First-principles data

[transition-state theory on r²SCAN+rVV10] pristine Ru(0001), reaction Mn(EtCp)2 → C14H17Mn* + H* (by C-H scission; Mn(EtCp)2 = bis(ethylcyclopentadienyl)manganese), 1.01 nm² supercell, gas pressure 10 Pa (remark: this method missed its lab check on sticking probabilities; crowded by its periodic images; other bonds change too; the adsorbed molecule has a nearly broken bond; the gas's spin state is unsure): base-10 logarithm of the per-site net rate in s⁻¹ at 150 °C, assuming no competing reactions = 4.2, base-10 logarithm of the per-site net rate in s⁻¹ at 250 °C, assuming no competing reactions = 4.2, base-10 logarithm of the per-site net rate in s⁻¹ at 350 °C, assuming no competing reactions = 4.1, base-10 logarithm of the per-site net rate in s⁻¹ at 450 °C, assuming no competing reactions = 4.1
[transition-state theory on ωB97M-V//r²SCAN+rVV10] a-SiO2 (4.1 OH/nm²), reaction O-[C5H10F3Si]* + HfCl4 → O-HfCl3* + [C5H10F3Si]Cl at a full inhibitor layer of (dimethylamino)dimethyl(3,3,3-trifluoropropyl)silane (bound by SiMe2(C2H4CF3)(NMe2) + H* → SiC5H10F3* + C2H7N; 2.1 per nm²), 1.45 nm² supercell, gas pressure 10 Pa (remark: not checked against measurements; one patch of a glass that a learned potential made; the slab has a lower form; with estimated vibrations): base-10 logarithm of the per-site net rate in s⁻¹ at 150 °C, assuming no competing reactions = -13.4, base-10 logarithm of the per-site net rate in s⁻¹ at 250 °C, assuming no competing reactions = -10.9, base-10 logarithm of the per-site net rate in s⁻¹ at 350 °C, assuming no competing reactions = -9.2
[transition-state theory on rev-vdW-DF2//r²SCAN+rVV10] pristine W(110), reaction AlCl3 → AlCl2* + Cl* at a full inhibitor layer of aniline (bound by aniline → C6H6N* + ½ H2; 2.7 per nm²), 1.48 nm² supercell, gas pressure 10 Pa (remark: not checked against measurements; the inhibitors move aside, over an unknown barrier; the product can fall back, so it assumes a further step that takes 1 s; with estimated vibrations): base-10 logarithm of the per-site net rate in s⁻¹ at 150 °C, assuming no competing reactions = -7.0, base-10 logarithm of the per-site net rate in s⁻¹ at 250 °C, assuming no competing reactions = -5.7, base-10 logarithm of the per-site net rate in s⁻¹ at 350 °C, assuming no competing reactions = -5.3
[transition-state theory on ωB97M-V//r²SCAN+rVV10] amorphous Al2O3 with 7.2 OH per nm², reaction O-[C3H9Si]* + InMe3 → O-InMe2* + [C3H9Si]Me (InMe3 = trimethylindium) at a full inhibitor layer of (dimethylamino)trimethylsilane (bound by SiMe3(NMe2) + H* → SiC3H9* + C2H7N; 2.7 per nm²), 1.11 nm² cell, gas at 10 Pa (remark: not checked against measurements; one patch of a glass that a learned potential made; the slab has a lower form; with estimated vibrations): base-10 logarithm of the per-site net rate in s⁻¹ at 150 °C, assuming no competing reactions = -13.4, base-10 logarithm of the per-site net rate in s⁻¹ at 250 °C, assuming no competing reactions = -11.0, base-10 logarithm of the per-site net rate in s⁻¹ at 350 °C, assuming no competing reactions = -9.4
[transition-state theory on rev-vdW-DF2//r²SCAN+rVV10] H-terminated Ge(100)-(2×1), one H per surface dimer atom, reaction Ge-H* + PH2(tBu) → Ge-tBu* + PH3 (PH2(tBu) = (tert-butyl)phosphine), 1.28 nm² supercell, gas pressure 10 Pa (remark: this method missed its lab check on sticking probabilities; from a constrained structure, not a true saddle; with estimated vibrations): base-10 logarithm of the per-site net rate in s⁻¹ at 150 °C, assuming no competing reactions = -19.3, base-10 logarithm of the per-site net rate in s⁻¹ at 250 °C, assuming no competing reactions = -15.6, base-10 logarithm of the per-site net rate in s⁻¹ at 350 °C, assuming no competing reactions = -13.1, base-10 logarithm of the per-site net rate in s⁻¹ at 450 °C, assuming no competing reactions = -11.3
[transition-state theory on r²SCAN+rVV10] clean (100)-oriented TiN surface, reaction [C2H5S]* + Mo(CO)6 → [C2H5S]Mo(CO)5* + CO at a full inhibitor layer of diethyl sulfide (bound by Et2S → C2H5S* + C2H5*; 2.2 per nm²), less one molecule per cell,, 1.78 nm² supercell, gas pressure 10 Pa (remark: not checked against measurements; an unconfirmed saddle; with estimated vibrations): base-10 logarithm of the per-site net rate in s⁻¹ at 150 °C, assuming no competing reactions = -2.8, base-10 logarithm of the per-site net rate in s⁻¹ at 250 °C, assuming no competing reactions = -2.4, base-10 logarithm of the per-site net rate in s⁻¹ at 350 °C, assuming no competing reactions = -2.3
[transition-state theory on r²SCAN+rVV10] amorphous HfO2 with 6.7 OH per nm², reaction C6H15OSi* + H2O → C6H16OSi + OH* at a full inhibitor layer of butyl(dimethylamino)dimethylsilane (bound by SiMe2(nBu)(NMe2) + H* → SiC6H15* + C2H7N; 2.5 per nm²), 1.19 nm² cell, gas at 10 Pa (remark: this method missed its lab check on layers' densities and losses; crowded by its periodic images; one patch of a glass that a learned potential made; other bonds change too; the loss may only thin the layer): base-10 logarithm of the per-site net rate in s⁻¹ at 150 °C, assuming no competing reactions = -0.3, base-10 logarithm of the per-site net rate in s⁻¹ at 250 °C, assuming no competing reactions = 1.6, base-10 logarithm of the per-site net rate in s⁻¹ at 350 °C, assuming no competing reactions = 2.6, base-10 logarithm of the per-site net rate in s⁻¹ at 450 °C, assuming no competing reactions = 3.1
[transition-state theory on optB88-vdW//r²SCAN+rVV10] pristine Co(0001), reaction Ru(acac)3 → Ru(acac)2* + acac* (Ru(acac)3 = tris(acetylacetonato)ruthenium), 1.47 nm² supercell, gas pressure 10 Pa (remark: r2SCAN+rVV10 missed its lab check on sticking probabilities; crowded by its periodic images; from a constrained structure, not a true saddle; the adsorbed molecule has a nearly broken bond; the product can fall back, so it assumes a further step that takes 1 s; with estimated vibrations): base-10 logarithm of the per-site net rate in s⁻¹ at 150 °C, assuming no competing reactions = 3.9, base-10 logarithm of the per-site net rate in s⁻¹ at 250 °C, assuming no competing reactions = 3.1, base-10 logarithm of the per-site net rate in s⁻¹ at 350 °C, assuming no competing reactions = 2.4, base-10 logarithm of the per-site net rate in s⁻¹ at 450 °C, assuming no competing reactions = 0.6
[transition-state theory on optB88-vdW//r²SCAN+rVV10] Cu(100) surface with a c(2×2) half layer of Cl in fourfold hollows, reaction HfCl4 → HfCl4 (which only trades Cl with the surface, and is left with no bond to it), 1.01 nm² supercell, gas pressure 10 Pa (remark: r2SCAN+rVV10 missed its lab check on sticking probabilities; a product has no bond to the surface, and might desorb; the product can fall back, so it assumes a further step that takes 1 s): base-10 logarithm of the per-site net rate in s⁻¹ at 150 °C, assuming no competing reactions = -8.9, base-10 logarithm of the per-site net rate in s⁻¹ at 250 °C, assuming no competing reactions = -8.1, base-10 logarithm of the per-site net rate in s⁻¹ at 350 °C, assuming no competing reactions = -8.6, base-10 logarithm of the per-site net rate in s⁻¹ at 450 °C, assuming no competing reactions = -9.1
[transition-state theory on rev-vdW-DF2//r²SCAN+rVV10] a-InGaZnO4 (6.9 OH/nm²), reaction Ru(PhEt)(Et-chd) → Ru(PhEt)* + Et-chd (Ru(PhEt)(Et-chd) = (1-ethyl-1,4-cyclohexadiene)(ethylbenzene)ruthenium), 1.16 nm² supercell, gas pressure 10 Pa (remark: this method missed its lab check on sticking probabilities; a lower path may exist; crowded by its periodic images; one patch of a glass that a learned potential made; the saddle may be that of another motion; the slab has a lower form; with estimated vibrations): base-10 logarithm of the per-site net rate in s⁻¹ at 150 °C, assuming no competing reactions = -8.6, base-10 logarithm of the per-site net rate in s⁻¹ at 250 °C, assuming no competing reactions = -7.2, base-10 logarithm of the per-site net rate in s⁻¹ at 350 °C, assuming no competing reactions = -6.2, base-10 logarithm of the per-site net rate in s⁻¹ at 450 °C, assuming no competing reactions = -5.5
[transition-state theory on optB88-vdW//r²SCAN+rVV10] a-Si3N4 with an areal density of 4.3 per nm² for NH2 and 4.3 per nm² for NH, reaction [C7H5O2]* + Hf(NMe2)4 → NMe2* + [C7H5O2]Hf(NMe2)3 (Hf(NMe2)4 = tetrakis(dimethylamido)hafnium) at a full inhibitor layer of benzoic acid (bound by PhCOOH + NH2* → C7H5O2* + NH3; 4.3 per nm²), 1.16 nm² supercell, gas pressure 10 Pa (remark: not checked against measurements; from a constrained structure, not a true saddle; its edge-sharing tetrahedra may be unusually reactive; one patch of a glass that a learned potential made; the final products' energy is unknown; the slab has a lower form; with estimated vibrations): base-10 logarithm of the per-site net rate in s⁻¹ at 150 °C, assuming no competing reactions = -114.9, base-10 logarithm of the per-site net rate in s⁻¹ at 250 °C, assuming no competing reactions = -94.2, base-10 logarithm of the per-site net rate in s⁻¹ at 350 °C, assuming no competing reactions = -80.1
[transition-state theory on rev-vdW-DF2//r²SCAN+rVV10] hydroxylated hexagonal La2O3(0001) slab with a surface OH concentration of 10.0 nm⁻², reaction [C6H5N]H* + Hf(NMe2)4 → [C6H5N]Hf(NMe2)3* + HNMe2 (Hf(NMe2)4 = tetrakis(dimethylamido)hafnium) at a full inhibitor layer of aniline (bound by aniline + OH* → C6H6N* + H2O; 3.3 per nm²), less one molecule per cell,, 1.20 nm² supercell, gas pressure 10 Pa (remark: not checked against measurements; the slab has a lower form; the surface has many forms, and lower ones may exist; with estimated vibrations): base-10 logarithm of the per-site net rate in s⁻¹ at 150 °C, assuming no competing reactions = -10.0, base-10 logarithm of the per-site net rate in s⁻¹ at 250 °C, assuming no competing reactions = -9.4, base-10 logarithm of the per-site net rate in s⁻¹ at 350 °C, assuming no competing reactions = -9.0
[transition-state theory on rev-vdW-DF2//r²SCAN+rVV10] a-TiO2 (4.1 OH/nm²), reaction HfCl4 → HfCl4* (between the inhibitors) at a full inhibitor layer of trimethoxy(propyl)silane (bound by Si(nPr)(OMe)3 + H* → SiC5H13O2* + CH4O; 2.0 per nm²), 1.46 nm² supercell, gas pressure 10 Pa (remark: not checked against measurements; from a constrained structure, not a true saddle; one patch of a glass that a learned potential made; the product can fall back, so it assumes a further step that takes 1 s; the top may be a constrained point on the way into the layer; with estimated vibrations): base-10 logarithm of the per-site net rate in s⁻¹ at 150 °C, assuming no competing reactions = 1.9, base-10 logarithm of the per-site net rate in s⁻¹ at 250 °C, assuming no competing reactions = 1.1, base-10 logarithm of the per-site net rate in s⁻¹ at 350 °C, assuming no competing reactions = -1.3
[transition-state theory on HSE06-D3(BJ)//r²SCAN+rVV10] H-terminated Si(100)-(2×1), one H per surface dimer atom, reaction Si-H* + Ru(dmpd)2 → Si-Ru(dmpd)* + Hdmpd (with further changes of bonds; Ru(dmpd)2 = bis(2,4-dimethylpentadienyl)ruthenium), 1.18 nm² supercell, gas pressure 10 Pa (remark: r2SCAN+rVV10 missed its lab check on sticking probabilities; a lower path may exist; crowded by its periodic images; other bonds change too; the saddle may be that of another motion): base-10 logarithm of the per-site net rate in s⁻¹ at 150 °C, assuming no competing reactions = -9.1, base-10 logarithm of the per-site net rate in s⁻¹ at 250 °C, assuming no competing reactions = -7.4, base-10 logarithm of the per-site net rate in s⁻¹ at 350 °C, assuming no competing reactions = -6.3, base-10 logarithm of the per-site net rate in s⁻¹ at 450 °C, assuming no competing reactions = -5.4
[transition-state theory on optB88-vdW//r²SCAN+rVV10] Mo native oxide, modeled as a-MoO3 with 4.1 OH/nm², reaction O-H* + Ru(tmm)(CO)3 → O-Ru(CO)3(tmm·H)* (Ru(tmm)(CO)3 = tricarbonyl(trimethylenemethane)ruthenium) at a full inhibitor layer of aniline (bound by aniline + OH* → C6H6N* + H2O; 2.7 per nm²), 1.46 nm² supercell, gas pressure 10 Pa (remark: not checked against measurements; a structure isn't fully relaxed; a surface atom is drawn up, over an unknown barrier; from a constrained structure, not a true saddle; one patch of a glass that a learned potential made; the product can fall back, so it assumes a further step that takes 1 s; with estimated vibrations): base-10 logarithm of the per-site net rate in s⁻¹ at 150 °C, assuming no competing reactions = -12.6, base-10 logarithm of the per-site net rate in s⁻¹ at 250 °C, assuming no competing reactions = -12.8, base-10 logarithm of the per-site net rate in s⁻¹ at 350 °C, assuming no competing reactions = -12.9
[transition-state theory on r²SCAN+rVV10] amorphous WO3, OH coverage 4.1 nm⁻² (native WOx model), reaction O-H* + Ru(PhEt)(Et-chd) → O-Ru(Et-chd)(PhEt·H)* (Ru(PhEt)(Et-chd) = (1-ethyl-1,4-cyclohexadiene)(ethylbenzene)ruthenium), 1.46 nm² supercell, gas pressure 10 Pa (remark: this method missed its lab check on sticking probabilities; a lower path may exist; an electron probably moves on adsorption; crowded by its periodic images; one patch of a glass that a learned potential made; the adsorbed molecule is an ion; the path runs on past a lower product; the product can fall back, so it assumes a further step that takes 1 s; with estimated vibrations): base-10 logarithm of the per-site net rate in s⁻¹ at 150 °C, assuming no competing reactions = -3.7, base-10 logarithm of the per-site net rate in s⁻¹ at 250 °C, assuming no competing reactions = -3.3, base-10 logarithm of the per-site net rate in s⁻¹ at 350 °C, assuming no competing reactions = -4.7, base-10 logarithm of the per-site net rate in s⁻¹ at 450 °C, assuming no competing reactions = -6.1
[transition-state theory on optB88-vdW//r²SCAN+rVV10] pristine Mo(110), reaction Mo(cht)(CO)3 → Mo(cht)(CO)2* + CO* (Mo(cht)(CO)3 = tricarbonyl(cycloheptatriene)molybdenum) at a full inhibitor layer of acetic acid (bound by AcOH → C2H3O* + O* + ½ H2; 3.9 per nm²), 1.54 nm² supercell, gas pressure 10 Pa (remark: not checked against measurements; a spectator ligand has slipped on or left its metal; a structure isn't fully relaxed; from a constrained structure, not a true saddle; the product can fall back, so it assumes a further step that takes 1 s; the top may be a constrained point on the way into the layer; with estimated vibrations): base-10 logarithm of the per-site net rate in s⁻¹ at 150 °C, assuming no competing reactions = -8.5, base-10 logarithm of the per-site net rate in s⁻¹ at 250 °C, assuming no competing reactions = -10.0, base-10 logarithm of the per-site net rate in s⁻¹ at 350 °C, assuming no competing reactions = -11.1
[transition-state theory on rev-vdW-DF2//r²SCAN+rVV10] native-oxide model for ruthenium consisting of a disordered RuO2 layer on Ru(0001) with 3.8 OH per square nanometre, reaction O-H* + Ti(NMe2)4 → O-Ti(NMe2)3* + HNMe2 (Ti(NMe2)4 = tetrakis(dimethylamido)titanium), 1.57 nm² supercell, gas pressure 10 Pa (remark: this method missed its lab check on sticking probabilities; a structure isn't fully relaxed; includes a change of the surface's moments; includes a rearrangement of the surface; its electronic state is in doubt; one patch of a glass that a learned potential made): base-10 logarithm of the per-site net rate in s⁻¹ at 150 °C, assuming no competing reactions = 4.2, base-10 logarithm of the per-site net rate in s⁻¹ at 250 °C, assuming no competing reactions = 4.2, base-10 logarithm of the per-site net rate in s⁻¹ at 350 °C, assuming no competing reactions = 4.1, base-10 logarithm of the per-site net rate in s⁻¹ at 450 °C, assuming no competing reactions = 4.1
[transition-state theory on optB88-vdW//r²SCAN+rVV10] bare cubic TaN(100), distorted, reaction RuCpEt(CO)2 → C9H9O2Ru* + H* (by C-H scission, on the surface's metal atoms; RuCpEt(CO)2 = dicarbonyl(cyclopentadienyl)(ethyl)ruthenium), 1.54 nm² supercell, gas pressure 10 Pa (remark: r2SCAN+rVV10 missed its lab check on sticking probabilities; a structure isn't fully relaxed; assumes that the H is carried off; its electronic state is in doubt; the ideal slab's distortion is peculiar to this cell; with estimated vibrations): base-10 logarithm of the per-site net rate in s⁻¹ at 150 °C, assuming no competing reactions = -2.4, base-10 logarithm of the per-site net rate in s⁻¹ at 250 °C, assuming no competing reactions = 0.6, base-10 logarithm of the per-site net rate in s⁻¹ at 350 °C, assuming no competing reactions = 2.6, base-10 logarithm of the per-site net rate in s⁻¹ at 450 °C, assuming no competing reactions = 3.8